At the PET-MAD, harmonic, on a structure that the potential relaxed and DFT didn't level, Li8SrSi (R-3m) (element: Sr) shows a single-axis rms vibrational amplitude of strontium at 298 K with a machine learning interatomic potential of 0.162 Å.